r2SCAN gives zinc blende AlN with Ti on 4.17% of the cation sites and C on 4.17% of the anion sites (stress-free, one quasi-random Al46Ti2C2N46 cell) (remark: not checked against measurements) an energy above the wurtzite phase of 50.5 meV per formula unit. rev-vdW-DF2 with HSE06 band edges gives a lead dopant on a germanium site in rutile GeO2 (μi = μi(pure element) for every species) (remark: not checked against measurements) a formation energy with the Fermi level at midgap of 4.42 eV and a ground-state defect charge for EF − EV = Eg/2 of 0.00 e. ωB97X-D3(BJ) predicts that the product adduct in the gas-phase ligand-exchange reaction of GaF3 with BCl3 to give GaClF2 and BCl2F (multiplicity: singlet) has a separation of the boron and fluorine atoms between which the reaction forms a bond of 1.31 Å and a B-F Mayer bond order (bond formed by the reaction) of 1.30. r²SCAN ΔSCF on r²SCAN+rVV10 geometries predicts that a Zr atom (bonded to 4 O) of gaseous tetraisopropoxozirconium (Zr(OiPr)4) (isolated-molecule calculation) (remark: its lab check passed, but lacked some of these elements; less sure for a transition metal in a compound) has a Zr 3d5/2 binding energy shift relative to Zr bonded to 4 Cl in gas-phase ZrCl4 of -2.77 eV, an initial-state Zr 3d5/2 chemical shift referenced to Zr bonded to 4 Cl atoms in the free ZrCl4 molecule of -2.86 eV and a Zr 3d5/2 core-level shift minus its initial-state part, relative to Zr bonded to 4 Cl in gas-phase ZrCl4 of 0.09 eV. scalar-relativistic LDA gives an isolated pair of neutral Cd and Re atoms (lowest electronic state found, classical scattering by the repulsive part of the potential, by centre-of-mass energy) (remark: not checked against measurements) an elastic momentum-transfer cross section Qm at 100 eV of 5.34 Å², an elastic momentum-transfer cross section Qm at 300 eV of 3.46 Å², an elastic momentum-transfer cross section Qm at 1000 eV of 2.03 Å² and an elastic momentum-transfer cross section Qm at 3000 eV of 1.15 Å². harmonic transition-state theory on optB88-vdW//rev-vdW-DF2 gives the reaction Al(Me-amd)(C2H5)* → Al(C2H5)* + Me-amd* on Al-terminated RuAl(100) (Me-amd: N,N'-dimethylacetamidinate) (remark: the same calculation in rev-vdW-DF2 missed its lab check on barriers) a lg(k_fwd/s⁻¹) at 200 °C of 5.7, a lg(k_fwd/s⁻¹) at 300 °C of 7.3, a lg(k_fwd/s⁻¹) at 400 °C of 8.3 and a log10(k_rev/s⁻¹) at 300 °C, per site at unit coverages of 10.2. binary-encounter-Bethe (BEB) theory on Hartree-Fock orbitals with an ωB97M-V threshold predicts that gaseous MoMeCl4 (name: tetrachloro(methyl)molybdenum) (remark: not checked against measurements; Hartree-Fock's electronic state may differ from DFT's) has a total electron ionization cross section at 70 eV of 18.7 Å², a total electron ionization cross section at 100 eV of 18.1 Å², a total electron ionization cross section at 200 eV of 14.3 Å², a total electron ionization cross section at 500 eV of 8.34 Å² and a total electron ionization cross section at 1000 eV of 5.03 Å². LDA gives Gd-Nb co-doped m-HfO2 (P21/c), 6.25 cat% Gd and 6.25 cat% Nb (stress-free, Hf28Gd2Nb2O64 SQS supercell, one configuration) (remark: not checked against measurements) a ΔE vs. Pca2_1 of -39.0 meV per formula unit. RPBE ΔSCF on r²SCAN+rVV10 geometries predicts that a Cl atom (bonded to Ti, and to Ni of the surface) of intact adsorbed TiCl4 on pristine (010) facet of Pnma NiSi (smallest lattice constant b) (adsorbed at a surface density of 0.89 × 10¹⁴ per cm²) (remark: not checked against measurements; the thin slab distorts; the surface is metastable, as it has a lower form; may be in another magnetic state; at best metastable, as a reacted form is lower) has a Cl 2p3/2 binding energy shift relative to Cl bonded to Ti in gas-phase TiCl4 (work function of the adsorbate-free surface added) of -2.84 eV. r²SCAN on r²SCAN+rVV10 geometries gives the reaction Si-N + H2 → Si-H + H-N of one molecule with one Si-N bond in silicon-rich a-SiN:H ([H] = 13 at.%, cell composition Si52N56H16) (at one 1.79 Å bond selected for its low-energy transition state, attacked Si coordinated to 2 N and 2 Si, leaving N to 3 Si at 112° and 115° to that bond) (remark: not checked against measurements; the glass is a bond-switching model) a ΔE(free molecule + empty glass → pre-reaction complex) of 0.33 eV. PBE0-D3(BJ)//ωB97X-D3(BJ) gives the gas-phase reaction CH3C(O)OH + cyclo[OSiH2OSiH2OSiH2] → CH3C(O)OSiH2OSiH2OSiH2OH (second reactant: a molecular model of a siloxane ring of three Si; surface modeled: silica) (remark: not checked against measurements) a H(products) − H(reactants) at 298 K of -24.1 kJ/mol. ωB97X-D3(BJ) predicts that gaseous HfCp (name: (cyclopentadienyl)hafnium) has a zero-point energy of 2.273 eV. LAK on r²SCAN geometries gives an O atom (bonded to 1 Ga and 2 Zn at 1.83 to 1.91 Å) in a-InGaZnO4 at a low density of 5.53 g/cm³ (melt-quench model no. 3, without defects) (remark: such values missed their lab check; a learned potential made the glass) a nuclear quadrupole coupling constant C_Q of ¹⁷O of 4.26 MHz. r²SCAN with semicore states gives a Ga atom (bonded to 6 O at 1.92 to 2.05 Å) in amorphous In-Ga-Zn oxide (In:Ga:Zn = 1:4:1) (defect-free, quenched sample 2) (remark: such values missed their lab check; a learned potential made the glass) a ⁷¹Ga quadrupolar coupling constant C_Q of 10.6 MHz. rev-vdW-DF2 gives CHCHCHCC* → CHCHCC* + CH* on Cu(111) (remark: not checked against measurements) an energy of reaction with all species adsorbed separately of 1.36 eV. HSE06-D3(BJ)//r²SCAN+rVV10 with a ωB97M-V cluster correction predicts that the etch step (*O)GeF3 + HCl(g) → *OH + GeClF3(g) (HCl breaking the last Ge-O back bond; once the site has reacted with 2 HF; Ge in place of the reacting Si atom; the site also has a dative bond to *OH) on (101)-oriented α-cristobalite SiO2 with 4.9 single surface silanol groups per square nanometer (computational cell spanning 1.63 nm² in the surface plane) (remark: r2SCAN+rVV10 missed its lab check on barriers) has an activation energy from the adsorbed state of 1.21 eV, an energy of the transition state with respect to the infinitely separated reactants of 0.80 eV and a ΔE‡_rev (adsorbed products → TS) of 1.31 eV.